First-principles data

chromium tin silicide (Cr6SnSi) (space group Pm-3) | HSE06 | computed band-gap energy: 0.00 eV
tantalum titanium carbide (Ta2Ti3C5) (space group Immm), (010)-oriented surface, 8.7 Å slab | PBEsol | computed band-gap energy: 0.00 eV
intermetallic Pd2CuAl (space group I4/mmm) | WC | computed band-gap energy: 0.00 eV
Mg2Pb3S3Se2 (space group R3m), (11-20)-oriented surface, 4.0 Å slab | MS2 | computed band-gap energy: 2.55 eV